Simulation summary

1. ZrPd3 (space group Pm-3m), neutral Pd vacancy, 32-atom cell: DFT (PBEsol) (remark: doubtful: the average over energy may be far from the value at the Fermi level itself, and can even change the other way) DOS within ~0.4 eV of E<sub>F</sub> 0.517 states/eV per atom